First-principles data

According to r2SCAN meta-GGA, InGaAsSb(110) surface (space group P2221) (8.6 Å film) has a calculated bandgap of 1.18 eV.
At the PET-OMat-S (machine-learned potential) level, TaVB4(11-20) surface (space group P6/mmm) (7.6 Å film) shows a surface energy of 2.87 J/m².
At the HSE06 hybrid DFT level, a neutral arsenic monovacancy in InAuAs2 (space group C2/m) (36-atom cell, from the pure elements) (remark: doubtful: it includes the strain energy of another functional's geometry) shows a ΔEf of 1.89 eV.
According to r2SCAN+SOC, N substituting for B in Sc2Rh5ZnB2 (space group P4/mbm) (1 in 8) (remark: doubtful: it includes the strain energy of another functional's geometry) has a substitution energy E_sub of 2.56 eV.
At the TASK level, Ba5Al6 (space group P-6m2) shows a density of states within about 0.4 eV of the Fermi energy of 0.592 states/eV per atom.
According to MACE-MPA-0 (machine-learned potential), CsKCuBrCl6 (space group I-4m2) (remark: doubtful: the cell and its end members may not have kept one structure) has a mixing enthalpy with respect to I4/mmm Cs2CuBrCl6 and I4/mmm K2CuBrCl6 of 1.314 meV/atom.
At the HSE06 hybrid DFT level, Zr2MoAu(110) surface (space group P4/mmm) (7.2 Å film) shows an electron work function of 4.10 eV.
According to r2SCAN meta-GGA, Ti2NiAl3(10-10) surface (space group P63/mmc) (4.4 Å film) (remark: doubtful) has a surface energy of 1.83 J/m².
According to r2SCAN+rVV10, ScNiAlN(100) surface (space group P4/nmm) (5.0 Å film) has a density of states within about 0.2 eV of the Fermi energy of 0.782 states/eV per atom.
According to r2SCAN meta-GGA, LaCuS2(100) surface (space group Pnma) (14.3 Å film) has an ionization potential (IP) of 5.06 eV.
According to GGA-PBEsol, YNiZn3(010) surface (space group P21/m) (8.0 Å film) has a density of states within about 0.2 eV of the Fermi energy of 0.589 states/eV per atom.
According to r2SCAN meta-GGA, the (010) surface of MoNiB2 (space group P21/m) (9.1 Å film) has a surface energy of 3.19 J/m².
At the MACE-MPA-0 (machine-learned potential) level, MnRhCoGa (space group F-43m) shows a formation energy per atom of -0.37 eV per atom.
According to r2SCAN meta-GGA, PdNi2Si2 (space group P4/mbm) has a density of states within about 0.4 eV of the Fermi energy of 0.169 states/eV per atom, a VRH shear modulus G of 73.38 GPa, an E_Hill of 196.5 GPa, a C11 of 328.9 GPa, a C12 of 144.2 GPa and a C13 of 159.2 GPa.
At the HSE06 hybrid DFT level, La2NiCuGe2(11-20) surface (space group P-6m2) (6.2 Å film) shows a density of states within about 0.2 eV of the Fermi energy of 0.524 states/eV per atom.
According to PET-OMAD-S (machine-learned potential), Ba3ZnHgP4 (space group Cm) has a formation energy per atom of -0.80 eV per atom.
At the MACE-MPA-0 (machine-learned potential) level, O substituting for N (next to 2 Hf and 4 Zr) in Hf2Zr2N3 (space group P-1) (1 in 12) shows a substitution energy E_sub of -1.49 eV.
At the optB88-vdW level, a neutral Si vacancy in Mg2GeSiO6 (space group P21/c) (40-atom cell) shows a calculated largest energy gap near the Fermi level of 3.933 eV and a calculated E_LUMO − E_HOMO of 0.000 eV.
According to GGA-PBEsol, Ca3Zn2Ga9 (space group C2/m) has a density of states within about 0.4 eV of the Fermi energy of 0.333 states/eV per atom.
According to TM, RuPt (space group R-3m) has a density of states within about 0.2 eV of the Fermi energy of 0.959 states/eV per atom and a mean Fermi velocity ⟨vF⟩ of 5.297 10⁵ m/s.
According to r2SCAN+rVV10, ScNi5Ga7 (space group Imm2) (remark: doubtful: the average over energy may be far from the value at the Fermi level itself, and can even change the other way) has a density of states within about 0.4 eV of the Fermi energy of 0.465 states/eV per atom.
At the r2SCAN meta-GGA level, the (111) surface of Mg6Bi2N (space group Fm-3m) (10.4 Å film) shows a surface energy of 0.51 J/m².
At the HSE06 hybrid DFT level, TlCu3Se2(110) surface (space group C2/m) (11.1 Å film) shows an E_vac − E_CBM of 2.94 eV.
At the HSE06 hybrid DFT level, silver gallium sulfide (space group Pmn21) shows a formation energy per atom of -0.52 eV per atom. In experiments on AgGaS2 (I-42d), the formation enthalpy is -302.8 kJ/mol (298 K, EMF).
According to SCAN+rVV10, a neutral tin monovacancy (site 2 of 2) in HfZrSn2S8 (space group P2/m) (24-atom cell, from the pure elements) (remark: doubtful: it includes the strain energy of another functional's geometry) has a ΔEf of 4.56 eV.
According to DFT-LDA, YRh2Sn(100) surface (space group I4/mmm) (11.1 Å film) has a density of states within about 0.2 eV of the Fermi energy of 0.424 states/eV per atom.
At the PBEsol+D3(BJ) level, the (010) surface of SrCuBiS3 (space group P21/m) (5.9 Å film) (remark: doubtful: it includes the strain energy of another functional's geometry) shows a surface energy of 1.08 J/m².
According to SCAN+rVV10, the (001) surface of InGa2AlS6 (space group C2/c) (12.4 Å film) has a calculated Eg (direct) of 1.929 eV.
At the SOGGA level, the (100) surface of NiTaO4 (space group I41md) (9.8 Å film) shows a calculated bandgap of 0.00 eV.
At the TM level, a substitutional lead impurity at the tantalum site in TaMnIr2 (space group P4/mmm) (1 in 8) shows a density of states within about 0.4 eV of the Fermi energy of 0.701 states/eV per atom, an electron spin polarization in an energy window around EF of -31.25 %, a net μ_spin per cell of 16.96 μ_B and a maximum spin magnetic moment on a single atom of 2.507 μ_B.
According to r2SCAN+D3(BJ), Sn2PtS6 (space group C2/m) has a directionally averaged hole effective mass (harmonic mean) of 0.866 m_e.
According to r2SCAN+SOC, a neutral H interstitial in Ti2Au (space group I4/mmm) (27-atom cell) has a density of states within about 0.4 eV of the Fermi energy of 0.726 states/eV per atom.